Simulation summary

Within HSE06, orthorhombic ordered Ga0.75Al0.25As0.875Sb0.125 [Pmm2, orthorhombic] is found to have a calculated largest gap near EF of 1.354 eV and a calculated highest occupied to lowest unoccupied eigenvalue gap of 1.354 eV.
A 2D sheet of trigonal H2P2ZrO6 [P-3, trigonal] (N = 2 layers) was studied in r2SCAN, where its electron band mass equals 1.01 m0.
V(Hg)^0 in cubic NaBaHgSb [F-43m, cubic] (periodic cell with 32 atoms) was studied in HSE06, where its calculated largest gap near EF equals 1.295 eV and its calculated highest occupied to lowest unoccupied eigenvalue gap equals 1.295 eV.
Within r2SCAN, Li2InGaS4 [I-4] is found to have a bulk modulus B of 44 GPa.
Within HISS, a (001)-oriented surface of orthorhombic magnesium orthosilicate [Fddd, orthorhombic] (film 8.1 angstroms in thickness) is found to have a calculated Eg^dir of 5.846 eV. Experiment gives bulk Mg2SiO4 (forsterite, Pnma) an optical gap of 7.5 eV (single crystal, onset of absorption, possibly excitonic, band gap may be higher, optical transmission).
Within MACE-MPA-0 (machine-learned potential), a (11-20)-oriented surface of rhombohedral ordered Mg0.5Cd0.25Zn0.25Te [R3m, rhombohedral] (film 4.5 angstroms in thickness) is found to have a surface formation energy of 0.21 J/m^2.
Within vdW-DF-C09, V(Ir)^0 (6-fold site) in monoclinic Y3Ir7B2 [C2/m, monoclinic] (36-atom simulation cell, with respect to the elemental phases) (remark: doubtful: it includes the strain energy of another functional's geometry) is found to have an E_form of 2.80 eV.
Ru(Co) (next to 4 Co, 2 Ir and 6 Ni) in orthorhombic IrCo6Ni5 [Cmmm, orthorhombic] (site fraction 1/18) was studied in r2SCAN+rVV10 (remark: doubtful: it includes the strain energy of another functional's geometry), where its substitution energy E_sub equals 0.53 eV.
Se(Te) in orthorhombic FrTe [Pbam, orthorhombic] (site fraction 1/16) was studied in PBEsol, where its substitution energy E_sub equals -0.12 eV.
Within rVV10, CdI2-type vanadium(II) bromide (remark: not the ground state) is found to have a maximum local spin moment of 2.686 μ_B.
Within LDA, monoclinic Sr3SeTeS [C2/m, monoclinic] (remark: doubtful: it includes the strain energy of another functional's geometry) is found to have an enthalpy of formation of -2.00 eV atom⁻¹.
Within BEEF-vdW, orthorhombic TaNb2Ru5 [Pbam, orthorhombic] is found to have a D(E) averaged from about 0.4 eV below to about 0.4 eV above EF of 0.574 states/eV per atom.